Simulation summary

r²SCAN run on Lu2MgO4 (100) in Fd-3m, no. 227 finished: VBM depth below vacuum = 4.97 eV
r²SCAN run on X1 phase yttrium oxyorthosilicate (100) finished: VBM depth below vacuum = 5.80 eV
r2SCAN+rVV10 run on AlSCl in P-3m1, (0001) surface finished: VBM depth below vacuum = 8.18 eV
r²SCAN run on As2NiO6 (0001) in P-31m, no. 162 finished: VBM depth below vacuum = 6.57 eV
r2SCAN+rVV10 run on F8S (11-20) in R-3, no. 148 finished: VBM depth below vacuum = 9.90 eV
r2SCAN+rVV10 run on CuInS3Ti (010) in Cmcm, no. 63 finished: VBM depth below vacuum = 4.73 eV
r2SCAN+rVV10 run on PbMo2O5(SeO3)2 in P-1, (100) surface finished: VBM depth below vacuum = 7.37 eV
r²SCAN run on As2O13Zr4 (20-1) in C2, no. 5 finished: VBM depth below vacuum = 7.78 eV
r²SCAN run on wurtz-stannite CdLi2S4Si (010) finished: VBM depth below vacuum = 6.15 eV
r²SCAN run on BiCsO2 (100) in Pbcm, no. 57 finished: VBM depth below vacuum = 4.60 eV
r2SCAN+rVV10 run on ordered Mg0.5Zn0.5Se (110) in Pna2_1, no. 33 finished: VBM depth below vacuum = 6.45 eV
r2SCAN+rVV10 run on F12HgLi2Sn2 (01-12) in R-3, no. 148 finished: VBM depth below vacuum = 9.48 eV